We ran WC on Ti5Si2N3 [Immm] (remark: doubtful: it includes the strain energy of another functional's geometry) and found that its formation energy from the elements is -1.39 eV per atom. We ran DFT (PBEsol) on the Nb-Ni-Al compound Nb2NiAl3 [P6_3/mmc, #194] and found that its c33 is 313.2 GPa, its c44 is 112.0 GPa, its ν (Hill average) is 0.225, its vL (polycrystal) is 7.188 km s⁻¹, its speed of sound (shear waves, polycrystal) is 4.284 km s⁻¹ and its θD^el is 577.8 K. When the (100) facet of Ti-Ni-Cu compound TiNiCu2 [P4/nmm, #129] (slab thickness = 9.2 Å) is calculated with HSE06 hybrid DFT, the calculated band-gap energy is 0.00 eV. When the (11-20) surface of CsInBiH [P3m1] (4.8 Å film) is calculated with HSE06 hybrid DFT, the calculated lowest direct band-gap energy E_dir is 1.713 eV. When the (100) surface of BaPt4Si4 [I4/m] (8.4 Å film) is calculated with optPBE-vdW, the N(E) within ~0.2 eV of EF is 0.347 states/eV per atom. We ran HSE12 on Cd3Al2GaAs3Se3 [Cm, #8] and found that its energy of mixing ΔE_mix (reference states: CdAlAsSe and CdGaAsSe, both in space group R3m) is 0.935 meV/atom. When a neutral V_Mo center (site 1 of 3) in Ti-Mo-Ir-Ag compound TiMo5IrAg [Pmm2, #25] (32-atom cell, chemical potentials of the pure elements) is calculated with r2SCAN meta-GGA, the energy of formation is 1.97 eV. We ran PET-OMat-S (machine-learned potential) on a neutral H_i center in Y6ScGaN8 (yttrium scandium gallium nitride) [R-3m, #166] (48-atom cell, chemical potentials of the pure elements) and found that its energy of formation is 0.07 eV. We ran DFT (PBEsol) on the (110) surface of SrY3In2 [Pmc21] (9.3 Å film) and found that its ⟨dNN⟩ is 3.142 Å, its height difference between the highest and lowest nuclei in the film is 7.778 Å and its shortest interatomic contact is 2.996 Å. We ran r²SCANh on Ag3SbF12 [P-1, #2] and found that its calculated max. energy gap near EF is 1.975 eV and its calculated energy of the lowest unoccupied state relative to the highest occupied state is 0.132 eV. When a Li_In center in indium mononitride [F-43m, #216] (1 in every 27 substituted) is calculated with HSE06 hybrid DFT, the calculated energy of the lowest unoccupied state relative to the highest occupied state is 0.000 eV, the total spin moment per cell is 2 Bohr magnetons and the largest on-site spin moment is 0.377 Bohr magnetons. When a neutral O_i center in beryllium monoxide [Pm-3n, #223] (48-atom simulation cell, O-rich chemical potentials) is calculated with DFT (PBEsol), the energy of formation is 1.66 eV. When Cu2SiS3 [Imm2] is calculated with r2SCAN meta-GGA, the isotropic shear modulus μ (Hill approximation) is 38.38 GPa, the E_Hill is 100.7 GPa, the ν (Hill average) is 0.311, the vL (polycrystal) is 5.927 km s⁻¹, the speed of sound (shear waves, polycrystal) is 3.102 km s⁻¹ and the θD^el is 398.4 K. When a Ru_Co center (site 1 of 4) in Sc-Co-Sn compound Sc3Co8Sn [P3m1, #156] (1 in every 24 substituted) is calculated with DFT (PBEsol), the N(E) within ~0.4 eV of EF is 1.207 states/eV per atom, the near-EF spin polarization is -32.05 %, the total spin moment per cell is 18.51 Bohr magnetons and the largest on-site spin moment is 1.033 Bohr magnetons. We ran r2SCAN meta-GGA on Sc4ZrN4 (scandium zirconium nitride) [I4/m, #87] and found that its unit-cell parameter a is 7.193 Å and its cell parameter along the c axis is 4.500 Å. When a C_N center (site 3 of 8) in InAlN2 (indium aluminum nitride) [Pm, #6] (1 in every 16 substituted) is calculated with DD-PBE0, the calculated energy of the lowest unoccupied state relative to the highest occupied state is 1.082 eV, the total spin moment per cell is 1 Bohr magnetons and the largest on-site spin moment is 0.295 Bohr magnetons. We ran DFT (PBEsol) on the (001) facet of CuIn2Sb2 (copper indium antimonide) [P2_1/c, #14] (slab thickness = 5.6 Å) and found that its calculated band-gap energy is 0.00 eV. We ran DFT (PBEsol) on Zn2NI [Pnma] and found that its calculated max. energy gap near EF is 1.857 eV and its calculated energy of the lowest unoccupied state relative to the highest occupied state is 1.857 eV. We ran HSE06 hybrid DFT on the (10-10) facet of Mg-Sc-Pd-Ga compound MgScPd4Ga2 [R-3m, #166] (slab thickness = 3.8 Å) and found that its E_vac − EF is 3.66 eV. When RuCoPbO6 (ruthenium cobalt lead oxide) [P312, #149] is calculated with HSEsol, the total magnetic moment per atom is 0.12 Bohr magnetons per atom. When a neutral Se_i center in ZrSn3S7Se [P1, #1] (cell size N_atoms = 24) is calculated with HSE06+D3(BJ), the calculated max. energy gap near EF is 0.558 eV and the calculated energy of the lowest unoccupied state relative to the highest occupied state is 0.558 eV. When SnWMoS6 (tin tungsten molybdenum sulfide) [Cm, #8] is calculated with mBEEF, the mh* (harmonic average over directions) is 1.439 m0. When Cl substituting for S (7-fold site) in Na2PtS2 [Cmc21] (1 in 12) is calculated with r²SCAN+rVV10, the total spin moment per cell is 1 Bohr magnetons and the largest on-site spin moment is 0.239 Bohr magnetons. When the (110) facet of β-cristobalite-type germanium(IV) oxide [I-42d, #122] (slab thickness = 7.2 Å) is calculated with PBE0@PBE, the calculated band-gap energy is 5.02 eV. Measurements on bulk GeO2 (rutile, P42/mnm) find a band gap of 4.6 eV. When the (11-20) facet of V2Ru3Ge2 (vanadium ruthenium germanide) [R3m, #160] (slab thickness = 6.2 Å) is calculated with PET-OMAD-S (machine-learned potential), the surface formation energy is 2.16 J m⁻². We ran HSE06 hybrid DFT on the (100) facet of Sc-Pt-Zn compound Sc2Pt5Zn [Pbam, #55] (slab thickness = 11.1 Å) (remark: doubtful: it includes the strain energy of another functional's geometry) and found that its surface formation energy is 2.09 J m⁻². When the (100) facet of Ba-Zn-In compound BaZnIn3 [I4mm, #107] (slab thickness = 7.1 Å) is calculated with DFT (PBEsol) (remark: doubtful), the N(E) within ~0.2 eV of EF is 0.697 states/eV per atom. We ran DFT (PBEsol) on a neutral V_Cd center in Rb2Cd2OSe2 [C2/m, #12] (28-atom cell, chemical potentials of the pure elements) and found that its energy of formation is 3.46 eV. We ran rev-vdW-DF2 on a 2D slab of Na2PtI6 (sodium platinum iodide) [R-3, #148] (2 ML) and found that its electron affinity χ is 5.14 eV. We ran HSE06 hybrid DFT on the (101) facet of Sc-Pd-Au compound Sc5Pd4Au [P4/mmm, #123] (slab thickness = 12.8 Å) (remark: doubtful: it includes the strain energy of another functional's geometry) and found that its surface formation energy is 1.59 J m⁻². We ran DFT (PBEsol) on an Al_Sn center (site 2 of 2) in Sc-Ru-Sn compound ScRu4Sn3 [I4/mmm, #139] (1 in every 12 substituted) and found that its N(E) within ~0.4 eV of EF is 0.395 states/eV per atom. We ran DFT (PBEsol) on a (100) film of Rb2NaMnF6 (about 12 Å thick, with Cl for the outermost F) and found that its ionization potential is 5.35 eV.